According to HSE, ZnGe4(NH3)2S9 [I212121] has a heat of formation of -0.45 eV per atom. At the r²SCAN level, Li₄Hf₂TiS₆ (lithium hafnium titanium sulfide) [#11] shows a heat of formation of -1.53 eV per atom.